Simulation summary

Formula & Space group & Case & Theory & Remark & Result & experiment \\
\hline
zinc-blende ZnSe & F-43m & +2% biaxial strain in the (001) plane, other dimensions held & AM05 & - & theoretical minimum vertical band gap 1.166 eV & unstrained ZnSe (F-43m): band gap = 2.69 eV (direct) \\
zinc-blende AlP & F-43m & at 6 GPa & HSE06 & - & theoretical E_g 2.24 eV & AlP (F-43m) at ambient pressure: band gap = 2.45 eV (300 K) \\
ScInN2 & R3m, #160 & - & PBEsol & - & bulk modulus B 142 GPa & - \\
BeZnSe2 & P-4m2, #115 & - & PET-OMAD-S (machine-learned potential) & - & G_Hill 38.24 GPa; E_VRH 96.76 GPa; highest phonon frequency at q = 0 for the cell used in the calculation 518.7 cm⁻¹; formation energy referenced to the F-43m phases of ZnSe and BeSe 22.19 meV atom⁻¹; Poisson's ratio (Voigt–Reuss–Hill average) 0.265; polycrystalline longitudinal sound velocity 4.921 km s⁻¹ & - \\
GaAlSb2 & P-4m2, #115 & biaxial ε_∥ = -1.2%, (001) plane & HSE06@PBE & - & theoretical minimum vertical band gap 1.185 eV & - \\
hexagonal Li3Sb & - & - & PBE & - & hole effective mass (harmonic mean over directions) 0.433 mₑ & - \\
half-Heusler ScNiSb & F-43m, #216 & - & PET-OMAD-S (machine-learned potential) & - & bulk modulus B 108 GPa & - \\
YP & Fm-3m & - & BLYP & without LO-TO splitting & highest-frequency Γ mode without LO–TO splitting 210 cm⁻¹ & - \\